| compound | case | theory | remark | change in ideal tensile strength relative to the clean grain boundary [%] |
|---|---|---|---|---|
| Se segregated to a substitutional site at the Σ5 (210)[001] STGB in fcc Cu | one Se atom per 0.14 nm² of GB area, tension normal to the GB at 0 K, lateral lattice parameters fixed, 30-site bicrystal, minimum width 3.6 Å, GB spacing 12 Å | RPBE | not checked against measurements; the boundary with Se gave way in part first, so it may depend much on the loading steps; less sure, as a step didn't converge | -57.7 |